Crystal	Symmetry	Case	Theory	Remark	Result	measured
Cs2Sb2TeSe3	P1	-	HLE17	doubtful	hole effective mass (harmonic mean over directions) 3.645 m0	-
Cd$_8$SeTe$_7$	R3m, rhombohedral	-	DFT-r2SCAN	-	hole effective mass (harmonic mean over directions) 0.224 m0	-
aluminum tetraoxycarbide	Cmc2$_1$, orthorhombic	+1% (001) biaxial strain	DFT-PBEsol	doubtful	hole effective mass (harmonic mean over directions) 5.603 m0	-
BaCaHf$_2$O$_6$	P4/mmm, tetragonal	-	DFT-PBEsol	doubtful	hole effective mass (harmonic mean over directions) 1.226 m0	-
C8H6I4	P-1	at 4.5 GPa	DFT (LDA)	-	hole effective mass (harmonic mean over directions) 0.799 m0	-
BTe	Fmm2	+2.25% shear strain between [010] and [100]	GLLB-SC	doubtful	hole effective mass (harmonic mean over directions) 0.290 m0	-
LuGaB$_2$O$_6$	R$\bar{3}$, rhombohedral	-3% (0001) biaxial strain	DFT-r2SCAN	-	hole effective mass (harmonic mean over directions) 1.685 m0; elastic strain energy 23.70 meV atom⁻¹; half-trace of the in-plane stress tensor (compression negative) -12.58 GPa	-
Mg$_2$TaN$_3$	C2/c, monoclinic	-0.75% [010] uniaxial strain	mBEEF	-	hole effective mass (harmonic mean over directions) 0.606 m0; elastic strain energy 0.331 meV atom⁻¹; applied uniaxial stress (σ > 0 for tension) -0.931 GPa	-
SnGe$_2$SiO$_8$	Cmmm, orthorhombic	+1.6% [010] uniaxial strain	mBJ	-	hole effective mass (harmonic mean over directions) 1.832 m0	-
BaAl2Ga2O7	P63/m	at 4.5 GPa	r2SCAN+rVV10	-	hole effective mass (harmonic mean over directions) 2.168 m0	-
Na5H4F	R-3m	-0.5% biaxial strain in the (0001) plane	vdW-DF	-	hole effective mass (harmonic mean over directions) 2.447 m0; elastic strain energy 0.144 meV atom⁻¹; half-trace of the in-plane stress tensor (compression negative) -0.327 GPa	-
Si$_2$H$_7$NS	Cc, monoclinic	-0.75% (001) biaxial strain	r2SCAN+rVV10	doubtful: the cells may differ in a second way, such as a distortion that only some of them made, so their differences needn't come from the stated change	hole effective mass (harmonic mean over directions) 1.469 m0; elastic strain energy 0.773 meV atom⁻¹; half-trace of the in-plane stress tensor (compression negative) -0.353 GPa	-
C$_{14}$H$_6$Br$_2$O$_2$	P$\bar{1}$, triclinic	under 6 GPa	DFT (LDA)	doubtful	hole effective mass (harmonic mean over directions) 3.147 m0	-
In$_2$Ga$_3$N$_5$	R3m, rhombohedral	-	DFT-r2SCAN	-	hole effective mass (harmonic mean over directions) 0.286 m0	-
alpha-krypton difluoride	-	under 1.5 GPa	HSE06+D3	doubtful	hole effective mass (harmonic mean over directions) 2.869 m0	-
CsScS$_2$	R$\bar{3}$m, rhombohedral	-	DFT (LDA)	-	hole effective mass (harmonic mean over directions) 0.488 m0	-
C6H11NSe5	P1	at 6 GPa	rVV10	-	hole effective mass (harmonic mean over directions) 1.516 m0	-
zinc-blende magnesium selenide	F$\bar{4}$3m, cubic	+1.12% shear deformation between [001] and [110]	mBEEF	-	hole effective mass (harmonic mean over directions) 0.630 m0; elastic strain energy 0.301 meV atom⁻¹; shear stress τ 0.327 GPa	-
B$_2$Al$_3$P$_5$	R3m, rhombohedral	-	DFT-r2SCAN	-	hole effective mass (harmonic mean over directions) 0.351 m0	-
PbCd$_2$SeTe$_2$	Cm, monoclinic	-	WC	-	hole effective mass (harmonic mean over directions) 0.642 m0	-
ZnBH$_5$	C2/c, monoclinic	-	DFT-r2SCAN	doubtful	hole effective mass (harmonic mean over directions) 1.059 m0	-
minium (lead(II,IV) oxide)	-	-2% (100) biaxial strain	DFT-PBEsol	doubtful	hole effective mass (harmonic mean over directions) 1.119 m0	-
HfZr$_2$PtSe$_8$	P1, triclinic	-	r2SCAN+D3(BJ)	-	hole effective mass (harmonic mean over directions) 0.345 m0; energy per atom referenced to the P2/m atomic arrangement 13.97 meV atom⁻¹	-
Sc$_3$InN$_4$	C2/c, monoclinic	+3% biaxial strain in (001), no Poisson relaxation	DFT-PBEsol	-	hole effective mass (harmonic mean over directions) 0.494 m0; elastic strain energy 30.03 meV atom⁻¹; half-trace of the in-plane stress tensor (compression negative) 13.32 GPa	-
C$_{22}$H$_{18}$O$_2$	P$\bar{1}$, triclinic	under 3 GPa	rVV10	doubtful	hole effective mass (harmonic mean over directions) 3.269 m0	-
BAlN$_2$	Pca2$_1$, orthorhombic	+3% biaxial strain in (001), no Poisson relaxation	DFT-r2SCAN	-	hole effective mass (harmonic mean over directions) 0.663 m0; elastic strain energy 30.04 meV atom⁻¹; half-trace of the in-plane stress tensor (compression negative) 19.59 GPa	-
orthorhombic perovskite BTO	-	-	DFT-r2SCAN	doubtful	hole effective mass (harmonic mean over directions) 1.467 m0	-
C$_{23}$H$_{12}$F$_3$NO$_6$S$_4$	P$\bar{1}$, triclinic	under 2 GPa	r2SCAN+D3(BJ)	-	hole effective mass (harmonic mean over directions) 3.970 m0	-
YGaI2Cl2	P-1	+2% biaxial strain in the (001) plane	DFT-HSE06	doubtful	hole effective mass (harmonic mean over directions) 0.812 m0	-
C$_{16}$H$_4$Cl$_4$N$_4$	P$\bar{1}$, triclinic	+1% (001) biaxial strain	rVV10	doubtful	hole effective mass (harmonic mean over directions) 1.346 m0	-
Mn$_2$SeTe	Cm, monoclinic	-	DFT (LDA)	doubtful	hole effective mass (harmonic mean over directions) 0.933 m0	-
cadmium silicon phosphide	I$\bar{4}$2d, tetragonal	-0.75% (001) biaxial strain	DFT-PBEsol	-	hole effective mass (harmonic mean over directions) 0.269 m0; elastic strain energy 0.844 meV atom⁻¹; half-trace of the in-plane stress tensor (compression negative) -0.795 GPa	unstrained CdSiP2 (chalcopyrite, I-42d): hole mass = 0.7 m_e